{"compound": "GdFe5Si3", "space_group": "P4/mmm, No. 123", "system": "gap: HSE06", "method": "an index that was given by hand", "remark": "with an index that was given by hand", "best focus (BF) difference between two pitches on the photomask [nm]": 10.8, "layer thickness d (OD = 3, λ = 193 nm) [nm]": 59, "contrast for dense lines and spaces on the mask [%]": 94.0, "thin-film refractive index (n) at λ = 193 nm": 1.25, "film k at 193 nm": 1.87}
{"compound": "La2Zn3Ge6", "space_group": "Cmcm, No. 63", "system": "gap: HSE06", "method": "Meep, on r2SCAN", "best focus (BF) difference between two pitches on the photomask [nm]": 13.7, "contrast for dense lines and spaces on the mask [%]": 92.1}
{"compound": "CaTl2Bi", "space_group": "P4/mmm, No. 123", "system": "gap: HSE06", "method": "Meep, on r2SCAN+rVV10", "best focus (BF) difference between two pitches on the photomask [nm]": 16.4, "contrast for dense lines and spaces on the mask [%]": 93.1}
{"compound": "Tl2CuBr4", "space_group": "P4/mmm, No. 123", "system": "gap: HSE06", "method": "Meep, on r2SCAN with the gap of HSE06", "best focus (BF) difference between two pitches on the photomask [nm]": 8.1, "contrast for dense lines and spaces on the mask [%]": 99.7}
{"compound": "B2 ScPt", "space_group": "Pm-3m", "system": "gap: HSE06", "method": "an index that was given by hand", "remark": "with an index that was given by hand", "best focus (BF) difference between two pitches on the photomask [nm]": 7.1, "layer thickness d (OD = 3, λ = 193 nm) [nm]": 66, "contrast for dense lines and spaces on the mask [%]": 96.4, "thin-film refractive index (n) at λ = 193 nm": 1.60, "film k at 193 nm": 1.65}
{"compound": "Mo5As4", "space_group": "I4/m, No. 87", "system": "gap: HSE06", "method": "Meep, on r2SCAN", "best focus (BF) difference between two pitches on the photomask [nm]": 7.3, "contrast for dense lines and spaces on the mask [%]": 93.0}
{"compound": "Li4Ba3Bi4", "space_group": "Immm, No. 71", "system": "gap: HSE06", "method": "Meep, on r2SCAN", "best focus (BF) difference between two pitches on the photomask [nm]": 13.0, "contrast for dense lines and spaces on the mask [%]": 94.1}
{"compound": "PrAsSe", "space_group": "P4/nmm, No. 129", "system": "gap: HSE06", "method": "Meep, on r2SCAN+rVV10", "best focus (BF) difference between two pitches on the photomask [nm]": 8.1, "contrast for dense lines and spaces on the mask [%]": 92.9}